- substitutional Al on W sites at the (114)[1-10] symmetric tilt grain boundary of C11b-WSi<sub>2</sub>, solute at the most compressed W site of the GB, 1 atom per 0.82 nm²: DFT (r2SCAN) (remark: not checked against measurements) segregation energy from a substitutional site in bulk WSi2 (negative if bound) -0.63 eV